MgNi6Ge6 (P6/mmm, no. 191) by r2SCAN → K0 150 GPa
KBiVBr6 (P-31c, no. 163) by r²SCAN+U+rVV10 → V magnetic moment 2.59 μ_B